First-principles data

Task: estimate the r2SCAN, quasi-harmonic to first order result for hexagonal Al3N4Ta in P63/mmc.
Answer: axial thermal expansivity (1/c)(dc/dT) at 300 K from the r2SCAN meta-GGA 7.0 ppm/K